With r²SCAN+rVV10, we obtain for the etch step *OH + *OH → *O + H2O(g) (H2O forming from OH and a neighbouring OH; once the site has reacted with 2 HF) on pristine wurtzite ZnO(10-10) (lateral cell size: 1.34 nm²) (remark: the initial surface may have a lower form) a ZPE correction to Ea of -0.14 eV and a ZPE correction to the reaction energy, separated products of -0.12 eV.

With hybrid DFT (HSE06), we obtain for La on Zr's site next to interstitial H in HfZrO4 in Pc (polar orthorhombic phase, Hf and Zr in alternate (001) planes, charge +1, spin 1/2, about C1 symmetry, nucleus: H with 1 O at 0.97 Å, 1 Hf at 2.40 Å, 1 Zr at 2.48 Å and 1 La at 2.92 Å, part of the defect, 5.01 Å from the atom with the most spin) (remark: a lower, rearranged state exists) a ¹H Fermi contact coupling of 0.01 MHz, an electron–nuclear dipolar coupling A_dip of ¹H (A∥ = A_iso + 2A_dip) of 0.52 MHz and a net spin within the atom's Voronoi cell of 0.000 electrons.

With DFT (PBEsol), we obtain for an anatase-based superlattice with TiO2 and HfO2 layers parallel to the (100) plane (2 and 1 cation planes in turn, stress-free, space group Imma, the ideal anatase cell's axes) (remark: the same calculation in PBEsol on the r2SCAN+rVV10 structure missed its lab check; functionals give different space groups) an electronic contribution to the permittivity along a of 6.01, an electronic dielectric constant ε∞ along b of 5.79 and an electronic (ion-clamped) permittivity along c of 5.54.

With rev-vdW-DF2, we obtain for an adatom of fluorine on the (111)-oriented palladium surface (weakest-bound F at 10.1 atoms/nm² (6/cell), most stable site, others still adsorbed) (remark: metastable, as a structure with a displaced host atom lies lower) a largest F-induced displacement of a host atom (all F atoms in the cell combined) of 0.11 Å and a total host strain energy E_strain from all F atoms in the cell of 0.24 eV.

Calculations on Pd at the coincidence interface of Cu(111) with two sheets of graphene (substituting on the most open Cu site, one solute atom per 0.66 nm², matched at 12:13 surface cells, rotated by 16.1°, graphene strained by -1.5% and -1.5%) with r²SCAN+rVV10 (remark: not checked against measurements; an idealized interface, with no sites tried inside the graphene) yield an E_seg relative to a substitutional site in bulk Cu (negative if bound) of -0.23 eV.

With PBEsol ΔSCF on r²SCAN+rVV10 geometries, we obtain for a surface Al atom (bonded to 5 O; 1.6 Å below the adsorbate-free surface's top heavy atom; one of 2 alike) beside intact adsorbed WOCl4 on bare α-Al2O3(0001) (coverage 0.73 per nm²) (remark: its lab check passed, but had no case like this; partly dissociated, with a bond stretched by over 18%; its calibration, in a metal, may not carry over; at best metastable, as a reacted form is lower; a bond of the surface opens) a BE(Al 2p3/2) relative to E_vac of the surface prior to adsorption (single-line experimental calibration) of 78.52 eV.

With HSE06 (partly with r²SCAN force constants) + T-matrix and Boltzmann transport, we obtain for Pd on Al's site in wurtzite AlN in P63mc (charge -3, no free-carrier scattering, 1e20 defects/cm³, averaged over directions) (remark: the same calculation in r2SCAN missed its lab check on dopants that give free carriers; the defect's scattering is probably a little low; from a small supercell, whose images affect the defect strongly; rough, as an atom is too loosely held to be harmonic) a lattice thermal conductivity κL at 300 K for a boundary mean free path of 20 nm of 24.5 W m⁻¹ K⁻¹, a lattice thermal conductivity κL at 300 K for a boundary mean free path of 100 nm of 45.7 W m⁻¹ K⁻¹ and a lattice thermal conductivity κL at 300 K for a boundary mean free path of 1000 nm of 69.7 W m⁻¹ K⁻¹.

Calculations on magnesium- and hafnium-codoped wurtzite AlN, with 8.33% and 8.33% of cation sites occupied, respectively ((0001)-oriented film at +3% biaxial strain, single Al40Mg4Hf4N48 special quasirandom structure, lowest unconstrained polarization-switching path found for 48 formula units) with DFT (r2SCAN) (remark: not checked against measurements) yield a ΔEsw (switching barrier) of 64.2 meV per formula unit.

With r²SCAN-D4/SMD//B3LYP-D4, we obtain for Mo–O bond cleavage in MoO2(OH)-OMoO2OH (a cluster model of MoO3) by OH⁻ in aqueous solution (2 additional explicit water molecules, 1 M etchant, hydrolysis) (remark: this method missed its lab check; the change with temperature is unreliable; the metal has fewer neighbors than in many solids, so may react far more easily than its film; the metal may hold too few waters; ωB97M-V's barriers on metals are below measured ones; forms with a further bridge, which can be much lower, were left out) a common logarithm of the transition-state theory (TST) rate per bond per second in 1 molar etchant at 80 °C of 7.8.

Calculations on a short-circuited V(001)/PbZr0.5Ti0.5O3(001)/V(001) capacitor with a tetragonal P4mm film (17 cation planes thick, ending in PbO, ordered alloy, bcc V strained to fit the film, single domain) with r²SCAN+rVV10 (remark: not checked against measurements; the electrode is strained by up to 5.3%; an interface reacted) yield a ratio of the out-of-plane polarization in the middle of the film to that of the bulk of 98 %.

With r²SCAN on HSE06 geometries, we obtain for Sc on Zr's site in monoclinic ZrO2 in P21/c (charge +1, spin 1, about C1 symmetry, nucleus: O with 3 Zr at 2.04 to 2.23 Å, 2.65 Å from the atom with the most spin) (remark: a lower, rearranged state exists) a quadrupolar coupling constant χ of oxygen-17 of -1.74 MHz and a net spin within the atom's Voronoi cell of 0.095 electrons.

Calculations on the aqueous-phase H3PO4 attack that cleaves the Ti–O bond of the Ti-silicate model cluster Ti(OSiH3)2(OH)-OSiH3 (3 additional explicit water molecules, 1 M etchant, pathway in which the metal first binds the incoming group) with B3LYP-D4/C-PCM (remark: this method missed its lab check; rough, as its top isn't a saddle; the metal has fewer neighbors than in many solids, so may react far more easily than its film; the metal may hold too few waters; ωB97M-V's barriers on metals are below measured ones; forms with a further bridge, which can be much lower, were left out) yield a Gibbs free energy rise ΔG (25 °C, between the two barrier-defining points of ωB97M-V) of 26.9 kJ/mol.